First-principles data

r²SCAN+D4 predicts that MgCu2-type Pt$_{2}$Ce has a Ce spin magnetic moment m$_{s}$ of 1.00 μB.